Calculated properties

BLYP gives W2IrRu in Cmmm a formation energy from the elements of -0.1 eV/atom. SevenNet-0 (machine-learned potential) gives Z phase (NbCrN) (sheared by +3% between the [100] and [001] axes) (remark: without LO-TO splitting) a highest-frequency Γ mode without LO–TO splitting of 503 1/cm.